PET-OMat-S (machine-learned potential) gives Mo$_3$Ag (P2/m, monoclinic) a bulk modulus of 181 GPa. r2SCAN+rVV10 gives Ag$_2$CuAl$_3$ (Cmmm, orthorhombic) a volume of 15 Å³/atom. DFT (LDA) predicts that Rb2PdH6 (Fm-3m) (-0.8% uniaxial strain along [110]) has a theoretical band gap of 3.2 eV. DFT (LDA) predicts that ordered In$_{0.4}$Al$_{0.6}$P$_{0.6}$As$_{0.4}$ (R3m, rhombohedral) has a theoretical smallest direct gap of 0.988 eV. PBEsol+DMFT predicts that Ta5Fe (P4/mmm) (-2.4% biaxial strain in the (100) plane) has a largest lasting moment of a d shell in the paramagnet of 0.431 μB, a largest instantaneous moment of a d shell of 1.823 μB and a mass enhancement of the quasiparticles of 1.161. DFT (PBEsol) predicts that NbWTiC$_3$ (Cm, monoclinic) has a volume of 11 Å³/atom. hybrid DFT (HSE06) predicts that CaLaPt$_2$As$_2$ (P$\bar{3}$m1, trigonal) has a lowest optical phonon at the zone centre (negative if imaginary) of 50.66 cm⁻¹. hybrid DFT (HSE06) gives Cs2ZrCl4Br2 (C2/m) a theoretical smallest direct gap of 4.551 eV. MS1 gives Cd$_2$YSi$_2$ (I4/mmm, tetragonal) a density of states within about 0.2 eV of the Fermi level of 0.265 states/eV per atom. DFT (r2SCAN) gives CaMg$_2$Se$_3$ (P$\bar{3}$m1, trigonal) a volume of 22 Å³/atom. rev-vdW-DF2 gives Sn$_2$Ge$_4$SeTe$_5$ (P3m1, trigonal) a formation energy of -0.2 eV/atom. AM05 predicts that KCuTe (Cmcm, orthorhombic) has a theoretical smallest direct gap of 1.943 eV. rVV10 gives S (Cmcm, orthorhombic) (at 4 GPa) a lowest optical phonon at the zone centre (negative if imaginary) of 89.89 cm⁻¹. PBEsol+SOC predicts that Mn$_3$Mo (Immm, orthorhombic) (remark: doubtful) has a density of states within about 0.2 eV of the Fermi level of 1.528 states/eV per atom, a largest spin moment on one atom of 2.551 μB and a largest orbital moment on one atom, in size of 0.009 μB. hybrid DFT (HSE06) predicts that Ti2Al (P63/mmc) (on the lattice of Ti2Sn) has a theoretical band gap of 0.0 eV. rVV10 predicts that ordered Hf$_3$Te$_{0.5}$Se$_{1.5}$ (Amm2, orthorhombic) (remark: without LO-TO splitting) has a highest zone-center phonon frequency of 196 cm-1. hybrid DFT (HSE06) gives CaYAgSe$_3$ (Cmcm, orthorhombic) (on the lattice of SrYAgSe3) a theoretical band gap of 2.2 eV. DFT (r2SCAN) predicts that ordered TiIn$_{0.5}$Al$_{1.5}$ (Cmmm, orthorhombic) has a density of states within about 0.2 eV of the Fermi level of 0.408 states/eV per atom, a Drude plasma energy (mean over directions) of 3.849 eV and a resistivity times mean free path, ρλ (mean over directions) of 18.38 10⁻¹⁶ Ω m². hybrid DFT (HSE06) predicts that HfAg$_2$In (P2/m, monoclinic) has a volume of 20 Å³/atom. hybrid DFT (HSE06) predicts that Mg$_2$ZnCu$_3$ (R$\bar{3}$m, rhombohedral) has a density of states within about 0.2 eV of the Fermi level of 0.338 states/eV per atom. hybrid DFT (HSE06) predicts that Li$_2$MgH$_4$ (I4/mmm, tetragonal) has a theoretical smallest direct gap of 5.203 eV. DFT (PBEsol) gives BeZn$_4$Se$_2$Te$_3$ (Cm, monoclinic) a volume of 24 Å³/atom. rVV10 gives ClF (P21/c) a lowest optical phonon at the zone centre (negative if imaginary) of 47.93 cm⁻¹. hybrid DFT (HSE06) gives ZrNbGe$_2$Sb$_2$ (P4mm, tetragonal) (-1% biaxial strain in the (001) plane) a theoretical band gap of 0.0 eV.